Calculated properties

| crystal | system | method | remark | result |
|---|---|---|---|---|
| amorphous HfO2 surface with an OH density of 6.7 nm⁻² | reaction O-H* + HfCp(NMe2)3 → O-Hf(C5H5)(NMe2)2* + HNMe2 (HfCp(NMe2)3 = (cyclopentadienyl)tris(dimethylamido)hafnium) at a full inhibitor layer of acetic acid (bound by AcOH + OH* → C2H3O2* + H2O; 6.7 per nm²), less one molecule per cell,, 10 Pa gas pressure, 1.19 nm² cell | transition-state theory on rev-vdW-DF2//r2SCAN+rVV10 | not checked against measurements; a surface atom is drawn up, over an unknown barrier; from a constrained structure, not a true saddle; one patch of a glass that a learned potential made; other bonds change too; the top may be a constrained point on the way into the layer; with estimated vibrations | common logarithm of the rate coefficient for the reverse process (per second) at 250 °C -8.7 |
| bare tungsten(110) | reaction HfCp2Me2 → Hf(C5H5)2Me* + Me* (HfCp2Me2 = bis(cyclopentadienyl)dimethylhafnium) at a full inhibitor layer of butanal (bound by butanal → C4H7O* + ½ H2; 4.0 per nm²), 10 Pa gas pressure, 1.48 nm² cell | transition-state theory on rev-vdW-DF2//r2SCAN+rVV10 | not checked against measurements; a product has no bond to the surface, and might desorb; from a constrained structure, not a true saddle; other bonds change too; the inhibitors move aside, over an unknown barrier; the top may be a constrained point on the way into the layer; with estimated vibrations | common logarithm of the rate coefficient for the reverse process (per second) at 250 °C -1.9 |
| amorphous Al2O3 surface with an OH density of 7.2 nm⁻² | reaction O-H* + HfCl4 → O-HfCl3* + HCl, 10 Pa gas pressure, 1.11 nm² cell | transition-state theory on HSE06-D3(BJ)//r2SCAN+rVV10 | r2SCAN+rVV10 missed its lab check on sticking probabilities; one patch of a glass that a learned potential made; other bonds change too; the saddle may be that of another motion; the slab has a lower form | common logarithm of the rate coefficient for the reverse process (per second) at 250 °C 12.5; base-10 logarithm of the reactive sticking coefficient, 250 °C 0.0 |
| bare ruthenium(0001) | reaction MoO2Cl2 → MoO2Cl* + Cl* at a full inhibitor layer of butylphosphonic acid (bound by BuPO3H2 → PC4H10O3* + ½ H2; 5.7 per nm²), 10 Pa gas pressure, 1.57 nm² cell | transition-state theory on r2SCAN+rVV10 | not checked against measurements; an inhibitor lifts off the surface, over an unknown barrier; includes a rearrangement of the surface; the inhibitors move aside, over an unknown barrier; the reference layer relaxed to a lower form; the top may be a constrained point on the way into the layer; with estimated vibrations | common logarithm of the rate coefficient for the reverse process (per second) at 400 °C 11.8 |
| bare molybdenum(110) | reaction C2H5O* + H2O → EtOH + OH* at a full inhibitor layer of ethanol (bound by EtOH → C2H5O* + ½ H2; 5.9 per nm²), 10 Pa gas pressure, 1.54 nm² cell | transition-state theory on r2SCAN+rVV10 | this method missed its lab check on layers' densities and losses; a barrierless path may exist; the reference surface relaxed to a lower form | common logarithm of the rate coefficient for the reverse process (per second) at 250 °C 12.7; base-10 logarithm of the reactive sticking coefficient, 250 °C -1.7 |
| TiN(111) terminated by a full O overlayer where the next N plane would sit, with one H per three O | reaction O-H* + MoCl5 → O-MoCl4* + HCl, 10 Pa gas pressure, 0.93 nm² cell | transition-state theory on rev-vdW-DF2//r2SCAN+rVV10 | this method missed its lab check on sticking probabilities; the saddle may be that of another motion | common logarithm of the rate coefficient for the reverse process (per second) at 250 °C 12.9; base-10 logarithm of the reactive sticking coefficient, 250 °C 0.0 |
| bare copper(111) | reaction HfCl4 → HfCl3* + Cl* at a full inhibitor layer of hexanethiol (bound by HexSH → C6H13S* + ½ H2; 6.1 per nm²), 10 Pa gas pressure, 1.48 nm² cell | transition-state theory on rev-vdW-DF2//r2SCAN+rVV10 | not checked against measurements; a product has no bond to the surface, and might desorb; an inhibitor lifts off the surface, over an unknown barrier; from a constrained structure, not a true saddle; includes a rearrangement of the surface; the inhibitors move aside, over an unknown barrier; the top may be a constrained point on the way into the layer; with estimated vibrations | common logarithm of the rate coefficient for the reverse process (per second) at 250 °C 0.9 |
| a-Si3N4 with an areal density of 4.3 per nm² for NH2 and 4.3 per nm² for NH | reaction N-H* + GeCl4 → N-GeCl3* + HCl, 10 Pa gas pressure, 1.16 nm² cell | transition-state theory on ωB97M-V//r2SCAN+rVV10 | r2SCAN+rVV10 missed its lab check on sticking probabilities; its edge-sharing tetrahedra may be unusually reactive; one patch of a glass that a learned potential made; the adsorbed by-product has given its proton to another atom; the slab has a lower form | common logarithm of the rate coefficient for the reverse process (per second) at 250 °C 10.2 |